Computed values

RbCuZrS₃ (P2₁/m, monoclinic), (101̄) slab by r2SCAN -> γ_surf 0.37 J/m²
Sr2CoNbO6 (Fm-3m), (100) surface, no spin by r2SCAN+U -> γ_surf 1.39 J/m²
Mo2SiS6 (Cmm2), (041) surface by r2SCAN+rVV10 (remark: may be polar) -> γ_surf 0.67 J/m²
Ac₂Mo₃O₁₂ (C2/c, monoclinic), (111̄) slab by r2SCAN -> γ_surf 0.54 J/m²
Cd15Zn16GaPTe31 (Cm), (111) surface by r2SCAN -> γ_surf 0.28 J/m²
TiMo₃C₄ (R3m, rhombohedral), (011̄5) slab by r2SCAN -> γ_surf 2.91 J/m²
MoB₄ (R3̄m, rhombohedral), (101̄4) slab by LDA -> γ_surf 3.27 J/m²
V₃WRe₅Al (I4/mmm, tetragonal), (116) slab by r2SCAN -> γ_surf 3.59 J/m²